Computed values

Within r2SCAN meta-GGA, gold iridium sulfide (AuIrS$_{2}$) (R-3m) is found to have an energy separation between the two highest valence bands of 0.19 eV.